{"compound": "(110) AlZnMn2 surface", "space_group": "P4/mmm", "system": "film 7.7 angstroms in thickness", "method": "PET-OMat-S (machine-learned potential)", "specific surface energy [J/m2]": 1.67}
{"compound": "(11-20) layered lithium niobite surface", "system": "film 7.2 angstroms in thickness", "method": "r²SCAN", "remark": "doubtful: it includes the strain energy of another functional's geometry", "specific surface energy [J/m2]": 2.42}
{"compound": "MgZnO2", "space_group": "P3m1", "system": "(11-20) surface, 9.8 Å film", "method": "r²SCAN", "remark": "doubtful: it includes the strain energy of another functional's geometry", "specific surface energy [J/m2]": 1.36}
{"compound": "(11-20) AlGaO3 surface", "space_group": "R-3", "system": "film 7.3 angstroms in thickness", "method": "GGA-PBE", "remark": "doubtful: it includes the strain energy of another functional's geometry", "specific surface energy [J/m2]": 1.69}
{"compound": "Ni3Sn4", "space_group": "C2/m", "system": "(001) surface, 15.0 Å film", "method": "MACE-MPA-0 (machine-learned potential)", "specific surface energy [J/m2]": 0.84}
{"compound": "(110) cristobalite-like germanium diselenide surface", "space_group": "I-42d", "system": "film 8.2 angstroms in thickness", "method": "r²SCAN", "remark": "doubtful: it includes the strain energy of another functional's geometry", "specific surface energy [J/m2]": 0.49}
{"compound": "In (indium)", "space_group": "R-3m", "system": "(10-11) surface plane, film 8.6 angstroms in thickness", "method": "PET-MAD-S 1.6 (machine-learned potential)", "specific surface energy [J/m2]": 0.32, "lab value": "In (I4/mmm): mean surface energy 0.674 J/m² (high temperature, near melting point)"}
{"compound": "TaNbCS", "space_group": "Imm2", "system": "(010) surface, 6.3 Å film", "method": "MACE-MPA-0 (machine-learned potential)", "specific surface energy [J/m2]": 1.51}
{"compound": "(110) InScYN3 surface", "space_group": "I4mm", "system": "film 4.7 angstroms in thickness", "method": "GGA-PBE", "specific surface energy [J/m2]": 0.83}
{"compound": "(11-20) Si2CGe surface", "space_group": "R3m", "system": "film 6.9 angstroms in thickness", "method": "GGA-PBE", "specific surface energy [J/m2]": 0.53}
{"compound": "(11-20) ordered In0.5Ga0.5Sb surface", "space_group": "P3m1", "system": "film 4.5 angstroms in thickness", "method": "PET-OMAD-S+D3(BJ) (machine-learned potential)", "specific surface energy [J/m2]": 0.61}
{"compound": "(10-10) CrPtSb2 surface", "space_group": "P-3m1", "system": "film 10.7 angstroms in thickness", "method": "MACE-MPA-0 (machine-learned potential)", "specific surface energy [J/m2]": 0.67}
{"compound": "(10-10) GaNiTi surface", "space_group": "P-62m", "system": "film 11.6 angstroms in thickness", "method": "GGA-PBEsol", "specific surface energy [J/m2]": 2.44}
{"compound": "Ni3AgZn4", "space_group": "Cmmm", "system": "(010) surface, 12.0 Å film", "method": "GGA-PBE", "remark": "doubtful: it includes the strain energy of another functional's geometry", "specific surface energy [J/m2]": 1.62}
{"compound": "(100) VScGe2 surface", "space_group": "Pmn2_1", "system": "film 5.6 angstroms in thickness", "method": "GGA-PBE", "specific surface energy [J/m2]": 1.17}
{"compound": "(11-20) B2NP surface", "space_group": "R3m", "system": "film 4.3 angstroms in thickness", "method": "PET-OMat-S (machine-learned potential)", "specific surface energy [J/m2]": 0.87}